With LDA, we obtain for Mg2CdZnTe4 (Cm) a hole mass (harmonic mean over directions) of 0.330 m_e.